Computed values

| formula | case | method | remark | maximum helium penetration past the outermost surface atom (negative if short of it) [angstrom] | minimum projectile–W separation during the impact [angstrom] | highest single-atom tungsten recoil energy in the target [eV] |
|---|---|---|---|---|---|---|
| clean W(100) surface | one impact of a neutral 15 eV He atom, incident along the normal, on a line that passes 1.81 Å from W at the top and 1.89 Å from W at the top, slab at 0 K | r2SCAN molecular dynamics | one trajectory, not a mean | 6.79 | 1.25 | 1.34 |